Simulation summary

With PBEsol, we obtain for a NiYGe2(100) slab [Cmcm, #63] (t_film = 4.0 Å) a theoretical energy gap of 0.00 eV. With WC, we obtain for PbSn2Te3 [Immm] a theoretical min. direct gap of 0.208 eV.